DFT results

GGA-PBEsol run on monoclinic MnCo4Pd(110) surface in P2/m, 6.6 Å thick layer finished: mean distance to the nearest neighbour = 2.384 Å, distance between the film's outermost nuclei = 5.442 Å, shortest distance between two atoms = 2.289 Å
HSE06 run on orthorhombic GaAl2P3(110) surface in C2221, 5.2 Å thick layer finished: mean distance to the nearest neighbour = 2.280 Å, distance between the film's outermost nuclei = 4.719 Å, shortest distance between two atoms = 2.258 Å
r²SCAN run on tetragonal In3BiTe4(100) surface in I4/mmm, 12.5 Å thick layer finished: mean distance to the nearest neighbour = 3.042 Å, distance between the film's outermost nuclei = 9.910 Å, shortest distance between two atoms = 2.932 Å
GGA-PBEsol run on Ag2PdCoF6 in P-1, (110) surface, 6.4 Å film finished: mean distance to the nearest neighbour = 1.999 Å, distance between the film's outermost nuclei = 5.940 Å, shortest distance between two atoms = 1.804 Å
GGA-PBEsol run on NiAgZn4, slab model of the (100) surface, ~13 Å thick ({001} of the parent tetragonal lattice), outermost Zn replaced by Li finished: mean distance to the nearest neighbour = 2.523 Å, height between the outermost atoms = 11.61 Å, distance from a replaced site to the nearest atom of the rest of the film = 2.566 Å
GGA-PBEsol run on K2TcCl6, slab model of the (111) surface, thickness of about 11 Å, with substitution of the outermost K by Rb finished: mean distance to the nearest neighbour = 2.558 Å, height between the outermost atoms = 8.233 Å, distance from a replaced site to the nearest atom of the rest of the film = 3.348 Å
HSE06 run on rhombohedral Y2Se3(10-11) surface in R-3c, 8.8 Å thick layer finished: mean distance to the nearest neighbour = 2.807 Å, distance between the film's outermost nuclei = 6.212 Å, shortest distance between two atoms = 2.758 Å
r²SCAN run on rhombohedral NiAgF2(11-20) surface in R-3m, 5.8 Å thick layer finished: mean distance to the nearest neighbour = 2.115 Å, distance between the film's outermost nuclei = 4.575 Å, shortest distance between two atoms = 1.869 Å
HSE06 run on trigonal CsLiTiF6(11-20) surface in P312, 10.6 Å thick layer finished: mean distance to the nearest neighbour = 1.941 Å, distance between the film's outermost nuclei = 11.37 Å, shortest distance between two atoms = 1.697 Å
r²SCAN run on hexagonal ReO3(10-10) surface in P6/mmm, 9.3 Å thick layer finished: mean distance to the nearest neighbour = 1.958 Å, distance between the film's outermost nuclei = 8.303 Å, shortest distance between two atoms = 1.861 Å
r²SCAN run on tetragonal ZrCd(110) surface in P4/nmm, 8.7 Å thick layer finished: mean distance to the nearest neighbour = 3.023 Å, distance between the film's outermost nuclei = 6.511 Å, shortest distance between two atoms = 3.010 Å
r²SCAN run on CoSi in P21/c, (010) surface, 8.7 Å film finished: mean distance to the nearest neighbour = 2.267 Å, distance between the film's outermost nuclei = 7.262 Å, shortest distance between two atoms = 2.225 Å
r²SCAN run on tetragonal LaSnO(100) surface in P4/nmm, 4.0 Å thick layer finished: mean distance to the nearest neighbour = 2.469 Å, distance between the film's outermost nuclei = 1.972 Å, shortest distance between two atoms = 2.279 Å
GGA-PBEsol run on tetragonal K2NaNbO4(100) surface in I-4, 14.3 Å thick layer finished: mean distance to the nearest neighbour = 2.084 Å, distance between the film's outermost nuclei = 13.08 Å, shortest distance between two atoms = 1.819 Å
r²SCAN run on tetragonal LaCuZnGa2(100) surface in I-4m2, 8.5 Å thick layer finished: mean distance to the nearest neighbour = 2.580 Å, distance between the film's outermost nuclei = 6.824 Å, shortest distance between two atoms = 2.404 Å
r²SCAN run on cubic MoMn2Ga(110) surface in Fm-3m, 6.2 Å thick layer (remark: doubtful) finished: mean distance to the nearest neighbour = 2.606 Å, distance between the film's outermost nuclei = 4.537 Å, shortest distance between two atoms = 2.536 Å